DFT-PBEsol predicts that orthorhombic Cl4KPdRb (Pmmm, orthorhombic) has a formation energy per atom of -1.42 eV per atom. DFT-PBEsol gives orthorhombic O3SrZn2 (Immm, orthorhombic) a bulk modulus B0 of 131 GPa. DFT-r2SCAN predicts that tetragonal LaNaO4Zr (P4/nmm, tetragonal) has a formation energy per atom of -3.27 eV per atom. DFT-HSE06 predicts that trigonal Ag2BaGa2Sr (P-3m1, trigonal) has a mean atomic volume of 28.3 Å^3/atom. DFT (LDA) gives tetragonal BCIn2Ir2Ni4 (I4/mmm, tetragonal) a mean atomic volume of 12.1 Å^3/atom. M06 gives orthorhombic K2PtS2 (Immm, orthorhombic) (+2% equibiaxial strain in (010)) a computed lowest direct band-gap energy E_dir of 4.048 eV. DFT-HSE06 predicts that monoclinic Mg2SrZn2 (C2/m, monoclinic) has a computed band gap Eg of 0.00 eV. DFT-HSE06 gives hexagonal Al3Ir2La (P6/mmm, hexagonal) an average DOS within approximately ±0.2 eV of the Fermi level of 0.290 states/eV per atom.